DFT results

When a two-dimensional (2D) nanosheet of GaAlTe2 [P3m1, #156] (2 layers) is calculated with HSE06@PBE, the calculated direct gap E_g,dir is 2.248 eV.
We ran DFT-PBEsol on CdSnSeTe(11-20) surface [R3m, #160] (6.4 Å film) and found that its calculated direct gap E_g,dir is 1.471 eV.